1. CoSb2 (P21212): r2SCAN theoretical band gap 0.00 eV [experiment: CoSb2 (P21/c): band gap = 0.17 eV (thermal gap)]
2. monoclinic Cu10 Li12 Te11 (C2): r2SCAN electronic permittivity by r2SCAN 9.08
3. monoclinic Ga14 N16 Ru1 Si1 (Cm): r2SCAN net magnetic moment 0.06 μB per atom
4. rhombohedral Cu1 I1 In31 P31 (R3m): r²SCAN+rVV10 shear modulus 32 GPa, Young's modulus 84 GPa
5. hexagonal Ba2 Cu1 Mg2 P3 (P63/mmc): r²SCAN+rVV10 density 4.12 g/cm³, energy above competing phases 8 meV/atom, cohesive energy 3.89 eV/atom
6. rhombohedral B6 O12 W1 (R-3): r2SCAN (remark: with most of the surface rearranged) share of the equilibrium shape on its main form of face 89 %
7. (110) tetragonal K1 La2 Na1 O8 V2 surface (P4mm): r2SCAN surface energy 0.89 J/m²
8. rossite CaV2O6·4H2O: HSE06 theoretical least direct gap 4.72 eV
9. rhombohedral Ce1 Se6 Tb3 (R3): r2SCAN density 6.05 g/cm³, energy above competing phases 37 meV/atom
10. orthorhombic Cu2 Se3 Si1 (Cmc21): the study of doping limits (r²SCAN, against HSE06's band edges) p-type doping limit above the valence-band top -0.54 eV, n-type doping limit below the conduction-band bottom 0.93 eV
11. RaNiO3 (P63/mmc): r²SCAN+U bulk modulus 95 GPa
12. orthorhombic Al1 Li1 O4 Zn2 (Pmn21): HSE06 theoretical least direct gap 4.50 eV
13. pyrochlore La2Ce2O7: r²SCAN+rVV10 (remark: without LO-TO splitting) highest zone-center phonon frequency 646 cm⁻¹
14. tetragonal O5 Sr4 Tl1 (I4/m): r2SCAN density 6.19 g/cm³, energy above competing phases 41 meV/atom, cohesive energy 4.85 eV/atom, states at Fermi level 0.13 per eV per atom
15. monoclinic Al1 As1 S4 (P21/c): HSE06+D3 theoretical band gap 2.78 eV
16. triclinic O4 Tl2 W1 (P-1): r²SCAN+rVV10 density 8.39 g/cm³, energy above competing phases -6 meV/atom, cohesive energy 5.23 eV/atom [experiment: O4 Tl2 W1 (hexagonal): density = 7.854 g/cm³]